Calculated properties

PBEsol predicts that nitrogen at a Σ3 (110) twist grain boundary in body-centered cubic tungsten (1.17 solute atoms per nm²) (remark: the same calculation in r2SCAN missed its lab check) has an energy change on moving the solute from its most stable bulk W site to the most stable segregation site (negative if bound) of -1.67 eV.